DFT results

| Crystal | Space group | System | Theory | Remark | Result |
|---|---|---|---|---|---|
| SrHSeBr | P63mc, hexagonal | - | AM05 | - | volume per atom 27.9 Å3/atom |
| Cd2PtO4 | Cmmm | - | PBEsol | - | formation energy per atom -0.92 eV atom⁻¹ |
| CdHg2Zn2S5 | R3m, rhombohedral | - | HSE06 | - | volume per atom 23.4 Å3/atom |
| Cu2C2N2TeSe | P3m1, trigonal | - | PBEsol | - | absorption edge at α = 10 μm⁻¹ 2.721 eV; reflectance R at λ = 589 nm 21.32 %; refractive index at 589 nm 2.706; extinction coefficient at 589 nm 0.155; refractive index at 193 nm 1.744; extinction coefficient at 193 nm 1.181 |
| Fe2Mn | C2/m, monoclinic | +3% uniaxial strain parallel to [010] | PBEsol | - | magnetic moment 0.00 μB per atom |
| CrAl | Fd-3m, cubic | biaxially strained by -1.5% in the (110) plane | evGW0@r2SCAN | - | computed direct gap E_g,dir 1.111 eV |
| CaPtGe2 | R-3m, rhombohedral | - | RPA@r2SCAN | - | formation energy per atom -0.61 eV atom⁻¹ |
| C6H4Br2S | P21/c, monoclinic | - | SG4 | doubtful | conduction-band effective mass 6.06 mₑ |